CaSc2 (P4/nmm) by r²SCAN => magnetization M 0.13 μB per atom
Sc2CrFe5B2 (P4212) by r²SCAN => magnetization M 0.00 μB per atom
EuYbSn (P63/mmc) by r²SCAN => magnetization M 2.35 μB per atom
barium manganese fluoride (I4_1/amd) by r²SCAN+U => magnetization M 0.00 μB per atom
MnGaAm3S7 (P6_3) by r²SCAN => magnetization M 1.50 μB per atom
TiFePd2 (P4/mmm) by r²SCAN => magnetization M 0.46 μB per atom
Mn2(PO4)Cl (Pna2_1) by r²SCAN+U => magnetization M 0.00 μB per atom
V7Mo (R-3m) by r²SCAN => magnetization M 0.00 μB per atom
YCo2Zn4 (I4/mmm) by r²SCAN => magnetization M 0.00 μB per atom
Sc3Mn7B2 (R-3m) by r²SCAN => magnetization M 0.00 μB per atom
BaBePuN3 (P2_1/m) by r²SCAN => magnetization M 0.50 μB per atom
ScCrTeO6 (P-31c) by r²SCAN+U => magnetization M 0.00 μB per atom